Simulation summary

We ran r2SCAN meta-GGA on SrAg11Zn (C2/m) and found that its nearest neighbours (Ag–Zn) is 2.64 Å, its nearest neighbours (Ag–Ag) is 2.72 Å and its nearest neighbours (Sr–Ag) is 3.38 Å.